CuBi3O6 (space group P2/m) / vdW-DF3-opt2 (remark: doubtful) / directionally averaged hole effective mass (harmonic mean) 2.451 m0
beta-tridymite SiO2 / hybrid DFT (HSE06) (remark: doubtful) / directionally averaged hole effective mass (harmonic mean) 1.410 m0
BaSr3Bi2S (space group I4mm) / AM05 / directionally averaged hole effective mass (harmonic mean) 0.191 m0 / ω_max(Γ) of the simulation cell 325.3 cm^-1
Rb2CdPb (space group Cmcm) / EV93 / directionally averaged hole effective mass (harmonic mean) 0.899 m0
GeBiSbTe4 (space group C2/m) / r2SCAN+rVV10 / directionally averaged hole effective mass (harmonic mean) 0.108 m0
AlGa2Se3 (space group P-1) / rVV10 (remark: doubtful: it relaxed to a cell whose proportions differ from the given one's by over 8%) / directionally averaged hole effective mass (harmonic mean) 0.193 m0 / G_VRH 16.78 GPa / VRH-averaged elastic modulus E 42.62 GPa / ω_max(Γ) of the simulation cell 365.8 cm^-1 / E_mix (ref. GaSe and AlSe, both R-3m) -13.52 meV per atom / Poisson's ratio (Voigt–Reuss–Hill average) 0.270
ScAl2GaO6 (space group R3) / DFT (PBEsol) / directionally averaged hole effective mass (harmonic mean) 1.631 m0 / G_VRH 106.2 GPa / VRH-averaged elastic modulus E 273.9 GPa / second-order elastic constant C11 389.1 GPa / second-order elastic constant C12 174.3 GPa / second-order elastic constant C13 123.3 GPa
RbAlO2 (space group I-42d) / DFT (r2SCAN) / directionally averaged hole effective mass (harmonic mean) 1.835 m0
MgHgTe2 (space group Pmn21) / GLLB-SC / directionally averaged hole effective mass (harmonic mean) 0.458 m0
Ca3MgNb2N6 (space group P1) / TPSS / directionally averaged hole effective mass (harmonic mean) 0.655 m0 / E_mix (ref. Ca2NbN3 and Mg2NbN3, both C2/c) 25.39 meV per atom
ZrSnSe4 (space group Cmc21), two-dimensional (2D) nanosheet, N = 3 layers / rVV10 / directionally averaged hole effective mass (harmonic mean) 0.402 m0
Ca2HFBrCl (space group I212121) / rVV10 (remark: doubtful) / directionally averaged hole effective mass (harmonic mean) 1.541 m0
ScSiSe3 (space group R-3), two-dimensional (2D) nanosheet, 1-layer / r2SCAN+D3(BJ) (remark: doubtful) / directionally averaged hole effective mass (harmonic mean) 0.321 m0
AgAl3In2Se8 (space group P-4) / AK13 / directionally averaged hole effective mass (harmonic mean) 1.297 m0
Pb4SnS3Se2 (space group Imm2) / HISS+SOC (remark: doubtful: the gap is so narrow that the bands may be inverted) / directionally averaged hole effective mass (harmonic mean) 0.063 m0
Rh4Bi3PS4 (space group R3) / SCAN+rVV10 / directionally averaged hole effective mass (harmonic mean) 0.401 m0 / median ħω of optical transitions 2.561 eV
Ga3AlBAs5 (space group Imm2) / PBEsol+D3(BJ) / directionally averaged hole effective mass (harmonic mean) 0.139 m0
MgZnSe2 (space group Pmn21) / HLE17 (remark: doubtful) / directionally averaged hole effective mass (harmonic mean) 0.518 m0
Mo3S3SeTe2 (space group Cm), two-dimensional (2D) nanosheet, 1-layer / vdW-DF3-opt1 / directionally averaged hole effective mass (harmonic mean) 0.942 m0
Cs3Ag2Cl3I2 (space group I4/mmm) / mTASK / directionally averaged hole effective mass (harmonic mean) 0.644 m0
K2Li4LuScSb4 (space group C2/m) / MS1 / directionally averaged hole effective mass (harmonic mean) 0.389 m0
Ga2Al2PSbAs2 (space group Pm) / DFT (r2SCAN) (remark: doubtful) / directionally averaged hole effective mass (harmonic mean) 0.329 m0
CsRbC2O2 (space group Cmcm) / vdW-DF-C09 (remark: doubtful) / directionally averaged hole effective mass (harmonic mean) 3.539 m0
MgZn3C4N8 (space group R-3m) / DFT (r2SCAN) / directionally averaged hole effective mass (harmonic mean) 0.690 m0 / E_mix (ref. MgCN2 and ZnCN2, both R-3m) 0.734 meV per atom
CaTeMoO6 (space group P-421m) / r2SCAN+rVV10 (remark: doubtful) / directionally averaged hole effective mass (harmonic mean) 2.253 m0
Zr2Ni2InSb (space group I-42d) / hybrid DFT (HSE06) (remark: doubtful) / directionally averaged hole effective mass (harmonic mean) 0.580 m0
Mg2GeSi2O8 (space group C2/m) / DFT (PBEsol) (remark: doubtful) / directionally averaged hole effective mass (harmonic mean) 5.902 m0
Ba2SnO4 (space group Ama2) / DFT (PBEsol) / directionally averaged hole effective mass (harmonic mean) 0.902 m0
Na2Li2ZrS4 (space group C2/m) / DFT (r2SCAN) (remark: doubtful) / directionally averaged hole effective mass (harmonic mean) 0.834 m0
AlPSe3 (space group R3), two-dimensional (2D) nanosheet, 1-layer / rVV10 / directionally averaged hole effective mass (harmonic mean) 0.349 m0
TiSiO4 (space group Pmmm) / DFT (PBEsol) / directionally averaged hole effective mass (harmonic mean) 1.973 m0
PtSnS (space group Pca21) / HSE12 (remark: doubtful) / directionally averaged hole effective mass (harmonic mean) 0.474 m0